First-principles data

BEEF-vdW on rescaled rev-vdW-DF2 geometries gives N_Ti in TiSi2(111) (C54 phase, Si-terminated, site depth 1.8 Å) (axis convention a < b < c, N relaxes away from the substitutional site) (remark: the same calculation in rev-vdW-DF2 missed its lab check on pure metals; the clean surface is partly reconstructed; metastable, as the impurity lies over 1 eV lower away from the site) a substitution energy (N taken from gaseous NH3 minus 3/2 H2, Ti returned to solid Ti) of 4.45 eV and a segregation energy (from the like site 4.7 Å deep, negative if this site is favored) of -0.11 eV.
RPBE on rescaled rev-vdW-DF2 geometries predicts that Ni-doped Cu(100) (one substitutional dopant, site 1.8 Å below the surface) (remark: the same calculation in rev-vdW-DF2 missed its lab check on pure metals) has a substitution energy (Ni taken from ferromagnetic solid Ni, Cu returned to solid Cu) of -0.01 eV and a segregation energy (from the like site 5.4 Å deep, negative if this site is favored) of -0.01 eV.